According to r²SCAN, the S_{i} defect in Ta2N (P-31m) (another low-energy site, S coordinated by 6 Ta and 1 N, host N displaced off its lattice sites, 2.07 Å from the nearest ideal Ta site) has a smallest ħω of the three localized S modes in a rigid host lattice of 56 meV, a second-lowest of the three local vibrational mode energies of S (host atoms fixed) of 56 meV and an energy of the highest of the three local vibrational modes of S in a frozen host lattice of 58 meV.